When Pt₂Dy₂O₇ (Imma) is calculated with r²SCAN, the density is 10.45 g/cm³ and the energy above competing phases is 72 meV/atom.
When Al₃RbSb₂Te₂ (I4̄m2) is calculated with r2SCAN+rVV10, the density is 4.33 g/cm³, the energy above competing phases is 32 meV/atom and the cohesive energy is 3.39 eV/atom.
When HfAcN₂ (R3̄m) is calculated with r²SCAN, the density is 11.83 g/cm³, the energy above competing phases is 52 meV/atom, the cohesive energy is 6.42 eV/atom and the states at Fermi level is 0.26 per eV per atom.
We ran r2SCAN+rVV10 on Zr₃Ba₃KO₈F₃ (P4/nmm) (no spin) and found that its density is 5.52 g/cm³ and its cohesive energy is 6.49 eV/atom.
We ran r²SCAN on monoclinic Nb6C5 (C2/m) and found that its density is 7.66 g/cm³, its energy above competing phases is 63 meV/atom, its cohesive energy is 7.61 eV/atom and its states at Fermi level is 0.39 per eV per atom.
We ran r2SCANh on ordered Cu₃Te₁.₅S₀.₅ (R3c) and found that its density is 7.00 g/cm³ and its energy above competing phases is 52 meV/atom.
We ran r²SCAN on ZrSr₄Ge₃O₁₂ (Im3̄m) and found that its density is 6.02 g/cm³, its energy above competing phases is 53 meV/atom and its cohesive energy is 5.67 eV/atom.
We ran PBEsol on Al₂RuLi (Fm3̄m) and found that its density is 5.04 g/cm³, its energy above competing phases is 47 meV/atom and its states at Fermi level is 0.38 per eV per atom.
When Mo₈InPr₄Li₃O₃₂ (C2) is calculated with r2SCANh, the density is 5.36 g/cm³ and the energy above competing phases is 53 meV/atom.
We ran r2SCAN+rVV10 on InLa₃O₆ (Cmc2₁) and found that its density is 6.40 g/cm³, its energy above competing phases is 42 meV/atom and its cohesive energy is 6.50 eV/atom.
We ran HSEsol on Hg₂₃Mg₇AgBS₃₂ (Cm) and found that its density is 6.47 g/cm³ and its energy above competing phases is 35 meV/atom.
We ran PBEsol on Ir₃Pd₂Hg₃Te₆ (Cmcm) and found that its density is 10.90 g/cm³, its energy above competing phases is 83 meV/atom and its states at Fermi level is 0.37 per eV per atom.